Simulation summary

At the DFT (r2SCAN) level, UIr2Be2 (#139) shows a crystallographic density D_x of 14.52 g/cm3, an energy relative to competing phases of 17 meV atom⁻¹, an atomization energy per atom of 6.08 eV/atom and a N(E_F) of 0.70 per eV per atom. According to r²SCAN+U, CoSeO3·H2O (#4) has a net magnetic moment μ of 0.00 μB/atom.